First-principles data

GGA-PBEsol gives a neutral Li interstitial in MnAt2 (C2/m) (36-atom cell, At-rich) (remark: doubtful: it includes the strain energy of another functional's geometry) a defect formation energy of -0.5 eV.
SCAN+rVV10 predicts that RuIrPd (P3m1) has a density of states within about 0.2 eV of the Fermi level of 1.016 states/eV per atom.